Computed values

formula & symmetry & system & functional & remark & result \\
\hline
rutile TiO2 with 2 Ga for Ti and 1 O vacancy in 8 formula units & - & lowest arrangement found, (101) film clamped to the lattice of MoO2, space group P1, the ideal rutile cell's axes & DFT-PBEsol & the same calculation in PBEsol on the r2SCAN+rVV10 structure missed its lab check; for one orientation of the dopants & ε$_{∞}$,aa 5.38; electronic dielectric constant ε$_{∞}$ along b 5.84; ε^∞_cc 6.70 \\
the gas-phase reaction Co(CO)2(NO)(OH2) → Co(CO)(NO)(OH2) + CO & - & - & a collision-limit estimate on ωB97M-V//PBE0-D3(BJ) & not checked against measurements; the functionals disagree widely; spin-contaminated & log10 of the upper limit to the high-pressure-limit rate constant (s⁻¹) at 200 °C 7.3; log10 of the upper limit to the high-pressure-limit rate constant (s⁻¹) at 300 °C 9.2; log10 of the upper limit to the high-pressure-limit rate constant (s⁻¹) at 400 °C 10.5 \\
gas-phase dissociative ionization e⁻ + Si(CH2SiMe3)F3 → Si(CH2SiMe3)F2⁺ (rearranged) + F + 2 e⁻ & - & - & r2SCAN-D4//ωB97X-D3(BJ) & not checked against measurements & minimum energy thermochemically required for the reaction at 0 K 12.50 eV \\
rhombohedral perovskite LAO & - & hydrogen incorporated on the oxygen sublattice, using elemental reference phases for the atomic chemical potentials & rev-vdW-DF2 with HSE06 band edges & not checked against measurements & formation energy for E$_{F}$ in the middle of the band gap 4.02 eV; lowest-formation-energy charge state at midgap 1 e \\
NaPt$_{3}$O$_{4}$ & Pm$\bar{3}$n, cubic & relaxed using the r2SCAN functional & HSE06 + Boltzmann transport with a constant mean free path & not checked against measurements & transverse Lorentz-force magnetoresistance Δρ/ρ (mean over three axes, B × MFP = 100 T nm) 1.3 %; transverse Lorentz-force magnetoresistance Δρ/ρ (mean over three axes, B × MFP = 1000 T nm) 33 %; orbital contribution to the longitudinal magnetoresistance at Bλ = 100 T nm, averaged over x, y and z 0.16 %; orbital contribution to the longitudinal magnetoresistance at Bλ = 1000 T nm, averaged over x, y and z 1.9 % \\
Ti(NH2)F adsorbed on N/Ti-terminated TiN(100) & - & - & rev-vdW-DF2 & - & net Bader charge of the adsorbate -0.11 e; ΔΦ upon adsorption (1 adsorbate per 1.07 nm²) 0.02 eV; highest-frequency harmonic mode of the adsorbate 3435 1/cm \\
diamond cubic silicon & Fd$\bar{3}$m, cubic & monovacancy next to substitutional carbon, charge +1, spin 1/2, about C3v symmetry, nucleus: Si with 4 Si at 2.35 to 2.36 Å, 4.06 Å from the atom with the most spin, mean of 3 alike & DD-PBE0 on HSE06 geometries & sensitive to the k-mesh & integrated spin magnetization in the atom's Voronoi volume 0.002 electrons \\
wurtzite ZnO with Cd on 25% of the cation sites & - & (0001) film at -1% biaxial strain, one quasi-random Zn36Cd12O48 cell, single domain & r2SCAN+rVV10 & not checked against measurements & piezoelectric modulus e$_{33}$ 1.32 C m⁻²; piezoelectric modulus e$_{31}$ -0.75 C m⁻²; piezoelectric modulus e$_{15}$ -0.59 C m⁻²; effective thin-film piezoelectric coefficient e$_{31}$,f -1.50 C m⁻² \\
a shorted capacitor of wurtzite Ga0.67Sc0.33N (0001) between Ti(0001) electrodes & - & 8 cation planes thick, ordered alloy with zigzag chains of the rarer cation, hcp Ti strained to fit the film, single domain & r2SCAN+rVV10 & the same calculation in HSE06 missed its lab check; an electrode reconstructed; an interface reacted & Φ$_{n}$ (P pointing away from the interface) 1.00 eV; Φ$_{n}$ (P pointing toward the interface) 1.61 eV; hole SBH at the interface on the tail side of the polarization vector 2.48 eV; p-type SBH (polarization into the interface) 1.88 eV \\
antipolar orthorhombic (Pbca) Hf0.5Zr0.5O2 with Ti on 6.25% of the cation sites & - & clamped to the polar phase's (001) plane at -1% biaxial strain, in its own lowest orientation, one quasi-random Hf15Zr15Ti2O64 cell & DFT-PBEsol & not checked against measurements & calculated E$_{gap}$ (counting any defect levels) 3.05 eV \\
aluminum oxide & R$\bar{3}$c, rhombohedral & corundum-type, isotropic in-plane tensile strain in (10$\bar{1}$0), zero stress normal to the plane & DFT-r2SCAN & - & biaxial modulus in the linear elastic regime 544 GPa \\
wurtzite-type AlN with magnesium substituted on 16.7% and zirconium on 16.7% of the cation sites & - & (0001) layer biaxially strained by 0%, one Al$_{32}$Mg$_{8}$Zr$_{8}$N$_{48}$ quasirandom cell, no configurational averaging & r2SCAN+rVV10 & - & effective CN of Al 3.9; mean interatomic distance from Al to its bonded neighbors 1.903 angstrom; effective CN of Mg 3.9; mean interatomic distance from Mg to its bonded neighbors 2.063 angstrom; effective CN of Zr 4.0; mean interatomic distance from Zr to its bonded neighbors 2.063 angstrom \\